Computed values

an As vacancy near the interface of Al2O3 on In0.5Ga0.5As(110), 7.1 Å into the In0.5Ga0.5As from interface 1, the upper (110) face of In0.5Ga0.5As against Al2O3, at a site bonded to 2 Ga + 2 In by DFT-HSE06 (remark: one site in one model; a metastable level; this method missed its lab check) -> thermodynamic charge-state transition energy (0/-1) from the valence band top of In<sub>0.5</sub>Ga<sub>0.5</sub>As 0.45 eV, CTL (0/-1) depth below the In<sub>0.5</sub>Ga<sub>0.5</sub>As CBM 0.07 eV, (0/-1) charge transition level above the a-Al<sub>2</sub>O<sub>3</sub> VBM 4.48 eV, E<sub>c</sub> − E(0/-1), amorphous Al<sub>2</sub>O<sub>3</sub> 0.95 eV